First-principles data

MoPd₄ (No. 87), neutral Pd on the Mo site (Pd_{Mo}), 30 atoms per supercell
functional: r²SCAN
density of states within about 0.4 eV of the Fermi level: 0.812 states/eV per atom

MoAl₅ (No. 182), Ir substituting for Al (Ir_{Al}) (site 2 of 3), 1 in every 40 substituted
functional: r²SCAN+SOC
density of states within about 0.4 eV of the Fermi level: 0.270 states/eV per atom

W, substitutional La (La_{W}), with 12.5% lanthanum
functional: BLYP
density of states within about 0.4 eV of the Fermi level: 0.685 states/eV per atom

Ba₅Al₆ (No. 187), K substituting for Ba (K_{Ba}) (5-fold site), 1 in every 15 substituted
functional: r²SCAN+D3(BJ)
density of states within about 0.4 eV of the Fermi level: 0.617 states/eV per atom